formula; symmetry; system; method; remark; result
a Si vacancy near the interface of Si4O5N2 on Si(001); -; 7.7 Å into the Si from interface 1, at a site bonded to 4 Si; TASK; "one site in one model; one charge is only metastable; a nearby site is lower; a lower state of another sort isn't counted; the same calculation in HSE06 missed its lab check"; thermodynamic charge-state transition energy (+2/+1) from the top of the silicon valence band -0.46 eV
HCOOH* → HCOO* + H* on Ir(111) precovered with 7.8 CO/nm²; -; 1.03 nm² surface supercell; r²SCAN+rVV10//rev-vdW-DF2; "the same calculation in rev-vdW-DF2 missed its lab check on clean surfaces' barriers; the layer rearranges into a higher form than its reference, and a lower one may exist; any barrier to entering the layer is left out"; ETS − E(gas-phase reactant) -0.31 eV
low quartz (SiO2); -; copper interstitial paired with boron replacing silicon, M_tot = 1 μ_B at q = +1, M_tot = 0 μ_B at q = 0; DD-r²SCAN; such values missed their lab check; "vertical photoluminescence energy for electron capture at charge +1 4.41 eV; vertical optical ionization energy, electron to the conduction band, initial charge state 0 7.10 eV; vertical photoluminescence energy for hole capture at charge 0 3.48 eV; vertical absorption energy for exciting a valence band electron to the defect at charge +1 6.17 eV"
a-In–Ga–Zn–O with cation ratio In:Ga:Zn = 3:2:1; -; hydroxyl's O at interstitial H (charge +1); LAK on r²SCAN geometries; "such values missed their lab check; a learned potential made the glass; some sites include a lasting rearrangement of the glass"; "average magnitude of C_Q = e²qQ/h for ¹⁷O over the 8 sites with a bonding environment of 2 In and 1 Ga 5.47 MHz; average magnitude of C_Q = e²qQ/h for ¹⁷O over the 4 sites with a bonding environment of 2 In and 1 Zn 5.42 MHz; average magnitude of C_Q = e²qQ/h for ¹⁷O over the 5 sites with a bonding environment of 1 In and 1 Ga 5.65 MHz"
gas-phase dissociative ionization e⁻ + MnCp(CO)2(NCMe) → MnCp(CO)(NCMe)⁺ + CO + 2 e⁻; -; NCMe: acetonitrile; B2GP-PLYP-D3(BJ)//ωB97X-D3(BJ); "not checked against measurements; a ground state's spin is unsure"; thermochemical threshold Eth(0 K) 7.99 eV
amorphous In-Ga-Zn oxide (In:Ga:Zn = 3:1:1); -; "Ga atom (neighbours O at 1.83, 1.84 and 1.86 Å; H at 1.54 Å; nearest metal In at 2.94 Å; 1.54 Å from the defect) at an O vacancy with one H 3.4 Å away (charge -1; as H on metal; the missing O was bonded to 2 In, 1 Ga and 1 Zn; the metals nearest to the vacant site are In at 1.9 Å, In at 1.9 Å, In at 2.5 Å, Zn at 2.5 Å and Ga at 3.3 Å)"; r²SCAN ΔSCF; "not checked against measurements; a learned potential made the glass; metals trap two of the electrons, and in HSE06 such forms are almost never as stable as charge +1; without the cell's charged background, about 0.2 eV higher per unit of positive charge"; EB(Ga 2p) − ⟨EB(Ga 2p, defect-free film)⟩ -0.61 eV
4H-SiC; P63mc; Cl on C's site next to Si on C's site, 4H polytype, charge +2, spin 1/2, on the hexagonal site of C and the quasi-cubic site of C, about Cs symmetry, nucleus: Si with 4 C at 1.88 to 1.89 Å and 1 Si at 2.64 Å, 2.64 Å from the atom with the most spin, mean of 2 alike; HSE06; the isotropic part lacks core polarization; "eigenvalue of A(²⁹Si) closest to zero -30.5 MHz; intermediate-magnitude principal value of the ²⁹Si hyperfine tensor -30.6 MHz; ²⁹Si A-tensor eigenvalue of greatest magnitude -32.8 MHz"
Al; Fm-3m, #225; randomly distributed Rh_Al substitutional defects, 2.9 defects per 100 lattice sites; PBEsol; -; "RMS atomic displacement from lattice sites 0.06 angstrom; ε_max, largest principal strain against the volume-matched perfect crystal, in any cell, ±2 pp 0.7 %"
the aqueous cleavage of the Si-Ge bond of Si(GeH3)(OH)2-GeH3 (a cluster model of SiGe) by HF2⁻; -; 1 further explicit water, etchant at 1 mol/L, associative path; ωB97M-V/SMD//B3LYP-D4; "this method missed its lab check; with so few waters the separated reactants lie too high, so the etchant seems too reactive"; Eel(product complex) − Eel(separated reactants) -143.0 kJ/mol
thermal ALD of NiSi on Ni/Si-terminated NiSi(010) (axes b < a < c) from Ni(iPr-amd)2, then SiH4, then H2; -; doses: 10 Pa for 2 s then 100 Pa for 10 s then 100 Pa for 10 s, with 5 s purges, iPr-amd: N,N'-diisopropylacetamidinate; a mean-field microkinetic model on r²SCAN+rVV10//rev-vdW-DF2 (worse than guessing on published processes); "this model missed its lab check; growth from the precursor alone may be false; the precursor already loosens a ligand as it lands; the model has no sink for the precursor's carbon, so any that stays limits growth; self-limited growth, off the film's composition, with solid Si3N4 favoured"; "net GPC (Ni, 300 °C) 0.73 atoms/nm²; net GPC (Si, 300 °C) 1.5 atoms/nm²; net GPC (Ni, 400 °C) 0.86 atoms/nm²; net GPC (Si, 400 °C) 1.7 atoms/nm²"
BP (F-43m) with Mg on 6.25% of the B sites (2.7×10²¹ cm⁻³); -; periodic array of neutral dopants, at the undoped r2SCAN lattice, no spin-orbit coupling; TASK on r²SCAN geometries; "not checked against measurements; one dopant per cell can't show mixed charge states"; number of mobile holes per impurity atom 1
gaseous GeH3(hmds); -; name: (bis(trimethylsilyl)amino)germane; binary-encounter-Bethe (BEB) theory on Hartree-Fock orbitals with an ωB97M-V threshold; not checked against measurements; electron energy at the ionization cross section maximum 71 eV
reaction Hf(CH3)2(NH3)Cp2* → Hf(CH3)2Cp2* + NH3* on Hf/N-terminated HfN(100); -; -; harmonic transition-state theory on RPBE//rev-vdW-DF2; "an adsorbed state has a lower form, perhaps behind a barrier; no saddle was found on the path"; log10 of the reverse reaction rate per site in s⁻¹ at unit coverages and 300 °C 5.7
gaseous TeF6; -; name: tellurium hexafluoride; binary-encounter-Bethe (BEB) theory on G0W0 levels//ωB97X-D3(BJ); not checked against measurements; electron energy at the ionization cross section maximum 118 eV
Al3O3N with an amorphous structure; -; reaction Al-N + NH3 → Al-NH2 + H-N of one molecule with one Al-N bond, one representative site: d(Al–N) = 2.04 Å, attacked Al neighbors 4 O + 1 N, leaving N neighbors 4 Al, ∠Al–N–Al = 108°, 117°, 124° from this bond; r²SCAN+rVV10; "this method missed its lab check on reaction energies; a learned potential made the glass; other bonds change too; the search is unsure in glasses with a metal; the molecule splits at another bond first"; "reaction free energy (25 °C, 1 bar of each gas) 2.46 eV; reaction free energy (400 °C, 1 bar of each gas) 3.16 eV; reaction free energy (900 °C, 1 bar of each gas) 4.06 eV"
PbTiO3 with the perovskite structure; -; (111)-oriented film, +2% biaxial strain, Cm, apc ≤ bpc ≤ cpc; PBEsol; "not checked against measurements; the cell is polar, so this may be a frozen ferroelectric's response"; formal-charge ionic polarization 53.6 μC cm⁻²
sphalerite-structure AlN:(Zn,Sn) with 8.33 at.% Zn and 8.33 at.% Sn relative to all cations; -; zero pressure, one Al40Zn4Sn4N48 SQS; PBEsol; not checked against measurements; unit-cell edge length a 4.437 angstrom
gaseous MnCp(CO)(PH3); -; name: carbonyl(cyclopentadienyl)(phosphine)manganese; binary-encounter-Bethe (BEB) theory on Hartree-Fock orbitals with an ωB97M-V threshold; "not checked against measurements; a ground state's spin is unsure"; "kiz (Maxwellian, Te = 2 eV) 1.4e-15 m³/s; kiz (Maxwellian, Te = 3 eV) 6.8e-15 m³/s; kiz (Maxwellian, Te = 5 eV) 3.3e-14 m³/s; kiz (Maxwellian, Te = 10 eV) 1.5e-13 m³/s"
bare monoclinic ZrO2(001); -; "etch step *OH + *OH → *O + H2O(g) (H2O forming from OH and a neighbouring OH; once the site has reacted with 2 HF), 1.07 nm² cell"; RPBE//r²SCAN+rVV10; "not checked against measurements; other bonds change too; the initial surface may have a lower form; the surface is metastable, as it has a lower form"; reaction energy (to the separated products, at the best site found) 1.20 eV
sapphire (Al2O3); -; zinc replacing aluminum paired with nitrogen replacing oxygen, net charge 0, spin quantum number 1, approx. C1 local symmetry; DD-PBE0 on HSE06 geometries; -; "total spin population on the Al atoms 0.02 electrons; total spin population on the N atoms 1.59 electrons; total spin population on the O atoms 0.35 electrons; total spin population on the Zn atoms 0.03 electrons"
gallium zinc oxide (amorphous, 1 Ga per 5 Zn); -; O atom (bonded to 4 Zn at 1.93 to 1.99 Å), pristine, quenched model 4; HSE06 on r²SCAN geometries; "such values missed their lab check; a learned potential made the glass"; nuclear quadrupole coupling constant C_Q of ¹⁷O 1.19 MHz
cubic diamond (C); -; copper interstitial, net charge: -2, unpaired electrons: 1; HSE06; from a small supercell, whose images affect the defect strongly; "Cu–C distance (5th nearest C atom) 2.00 angstrom; bond-stretching force constant k between Cu and its 5th closest C atom 5.3 eV/Å²"
bare TiN(100) surface; -; "surface Ti atom (bonded to 5 N, and to N of the adsorbate; 0.2 Å above the adsorbate-free surface's top heavy atom) beside the adsorbed product of the step Zr(NMe2)4 → Zr(NMe2)3* + NMe2*, coverage = 0.86/nm2"; r²SCAN+rVV10; "the program warned about the relaxation's electronic state; the product may have lower forms"; "minimum bond distance r_min(Ti–N) 2.12 angstrom; longest Ti–N bond length 2.30 angstrom; titanium–nitrogen bond distance to the adsorbate 1.99 angstrom"
β-Si3N4(10-10) with 4.5 NH2 and 4.5 NH per nm²; -; "etch step (*N)2SiF2 + HCl(g) → (*N)SiClF2 + *NH (HCl breaking the Si-N back bond; once the site has reacted with 1 HF), 1.32 nm² cell"; transition-state theory on HSE06-D3(BJ)//r²SCAN+rVV10; "r2SCAN+rVV10 missed its lab check on barriers; a higher saddle may lie on the way; a proton is already shared or passed in the adsorbed state; the saddle covers only a later part of the step"; "log10 of the elementary-step rate constant in s⁻¹ from the adsorbed state at T = 25 °C -28.8; log10 of the elementary-step rate constant in s⁻¹ from the adsorbed state at T = 250 °C -11.2; log10 of the elementary-step rate constant in s⁻¹ from the adsorbed state at T = 600 °C -1.8"